crystal, symmetry, system, functional, remark, result
orthorhombic ZrSi2, Cmcm, "interstitial B (B_i) diffusion, host Si pushed off its site and replaced by B in the relaxed initial state", r2SCAN+rVV10 on rescaled r2SCAN geometries, not checked against measurements; an unconverged hop may be higher, migration energy for three-dimensional diffusion excluding zero-point energy 1.28 eV; activation energy for three-dimensional migration including r2SCAN zero-point energy 1.29 eV
cubic NiSi2, Fm-3m, interstitial F (F_i) diffusion, RPBE on rescaled r2SCAN geometries, not checked against measurements, migration energy for three-dimensional diffusion excluding zero-point energy 0.88 eV; activation energy for three-dimensional migration including r2SCAN zero-point energy 0.88 eV
orthorhombic TiSi2, Cmcm, "interstitial P (P_i) diffusion, host Si pushed off its site and replaced by P in the relaxed initial state", PBEsol on rescaled r2SCAN geometries, "not checked against measurements; the lowest interstitial has a host atom off its site, which may take a high barrier to reach; in the undisturbed crystal it would dissolve less, bind to vacancies more strongly and perhaps move faster; a lower path may have been missed; reaching this path from the most stable site may cost more", migration energy for three-dimensional diffusion excluding zero-point energy 1.38 eV; activation energy for three-dimensional migration including r2SCAN zero-point energy 1.38 eV
Ru2Al3, I4/mmm, He migration by the interstitial mechanism, PBEsol on rescaled r2SCAN geometries, not checked against measurements; reaching this path from the most stable site may cost more, migration energy for three-dimensional diffusion excluding zero-point energy 1.11 eV; activation energy for three-dimensional migration including r2SCAN zero-point energy 1.09 eV
Ta4N5, I4/m, O migration by the interstitial mechanism, r²SCAN, not checked against measurements, migration energy for three-dimensional diffusion excluding zero-point energy 2.49 eV; 3D migration energy barrier Em with zero-point correction 2.46 eV
cubic WN, Pm-3m, "interstitial Br (Br_i) diffusion, host N pushed off its site and replaced by Br in the relaxed initial state", RPBE on rescaled r2SCAN geometries, "not checked against measurements; the lowest interstitial has a host atom off its site, which may take a high barrier to reach; in the undisturbed crystal it would dissolve less, bind to vacancies much more strongly and perhaps move faster; the small cell strains the interstitial, raising its energy; a lower path may have been missed", migration energy for three-dimensional diffusion excluding zero-point energy 4.63 eV; activation energy for three-dimensional migration including r2SCAN zero-point energy 4.62 eV
tetragonal MoSi2, I4/mmm, "interstitial Cl (Cl_i) diffusion, along the migration path, Cl displaces a host Si atom and occupies its site", r2SCAN+rVV10 on rescaled r2SCAN geometries, not checked against measurements, migration energy for three-dimensional diffusion excluding zero-point energy 1.61 eV; activation energy for three-dimensional migration including r2SCAN zero-point energy 1.58 eV
trigonal Nb2N, P-31m, "interstitial Cl (Cl_i) diffusion, host N pushed off its site and replaced by Cl in the relaxed initial state", RPBE on rescaled r2SCAN geometries, "not checked against measurements; the lowest interstitial has a host atom off its site, which may take a high barrier to reach; in the undisturbed crystal it would dissolve less, bind to vacancies more strongly and perhaps move faster; the small cell strains the saddle, raising its energy; reaching this path from the most stable site may cost more", migration energy for three-dimensional diffusion excluding zero-point energy 2.55 eV; activation energy for three-dimensional migration including r2SCAN zero-point energy 2.55 eV